First-principles data

ZrVRu2 (P4/mmm) | DFT-HSE06 | magnetization M 0.3 μB per atom
RbAgSe (P6₃/mmc) | WC (remark: doubtful: it includes the strain energy of another functional's geometry) | heat of formation -0.7 eV atom⁻¹
Lu3SeS2 (P-3m1) | HISS | N(E) within ~0.2 eV of E_F 0.383 states/eV per atom
Ti₃VC₃N (R3m) | GFN1-xTB (tight binding) | volume 9 Å³ per atom
Zr6PtSb2 (P-62m), +3.6% biaxial strain in the (11-20) plane, other dimensions held | DFT-r2SCAN | mean nearest-neighbor separation 2.927 angstrom | minimum first-shell coordination distance d_min of Sb 3.040 angstrom | distance from antimony to the furthest atom in its first coordination sphere 3.128 angstrom
Cs₂KNaOI₂ (Immm) | DFT-PBEsol (remark: doubtful) | directionally averaged hole effective mass (harmonic mean) 2.523 m₀
NbCoGa2 (P4/mmm), -1% uniaxial strain along [100] | DFT-r2SCAN | magnetization M 0.1 μB per atom
SrAu₂Sn (R3̄m) | SevenNet-0 (machine-learned potential) | volume 26 Å³ per atom
SnGeO₄ (I4̄m2), under biaxial strain of +2% in the (001) plane, other dimensions fixed | DFT-r2SCAN | calculated bandgap 1.7 eV
HfZrTi₂Nb₂N₆ (Amm2) | DFT-r2SCAN | average distance between Hf and its 6 nearest neighbours 2.201 angstrom
SnSTe (P63mc), +2% uniaxial strain along [1-100] | PBEsol+D3(BJ) | N(E) within ~0.2 eV of E_F 0.283 states/eV per atom
AlB₄N₃P₂ (R3m), -2% isotropic strain within the (0001) plane | r2SCANh | calculated bandgap 0.8 eV
Ba2YTaO6 (C2/m) | MACE-MPA-0 (machine-learned potential) (remark: without LO-TO splitting) | highest Γ-point phonon frequency 770 cm^-1
LiTlZrF₆ (P312), -1.5% isotropic strain within the (0001) plane | DFT-r2SCAN | volume 17 Å³ per atom
SrCu₂O₂ (I4₁/amd) | DFT-PBEsol | second-order elastic constant C44 24.12 GPa | highest zone-center phonon frequency of the computed cell 611.8 cm^-1 | Poisson's ratio (Voigt–Reuss–Hill average) 0.345 | longitudinal wave speed c_L in a polycrystal 4.625 km/s | transverse sound velocity v_t of the polycrystalline aggregate 2.251 km/s | Θ_D (elastic) 309.7 K
CsF₂ (I4/mmm) | DFT-PBEsol (remark: doubtful: the cell may not be fully relaxed; without LO-TO splitting) | highest Γ-point phonon frequency 303 cm^-1